Calculated properties

Within LAK on r2SCAN geometries, an O atom (bonded to 2 In and 2 Ga at 2.07 to 2.14 Å) in amorphous In-Ga oxide (In:Ga = 1:2) (defect-free, quenched sample 1) (remark: such values missed their lab check; a learned potential made the glass; the sign means little, as η is near 1) is found to have an oxygen-17 quadrupolar coupling C_Q of 1.56 MHz.
Ir [Fm-3m] (under a constant hydrostatic pressure of 4 GPa, in tension along [100], other stresses relaxed, stress and strain counted from the hydrostatic state) was studied in r²SCAN, where its effective elastic modulus of the slowest sound wave at tensile strain ε = 10% equals 136.6 GPa.